With r2SCAN+rVV10, we obtain for copper (110) surface, bare before adsorption, with 1.4 × 10¹⁴ N atoms/cm² adsorbed (0.72 nm² cell) (remark: from a provisional projection) an ICOHP(N-Cu), mean for added N bonded to 5 Cu of -2.25 eV and a mean N-Cu bond order (ICOBI) for added N bonded to 5 Cu of 0.31.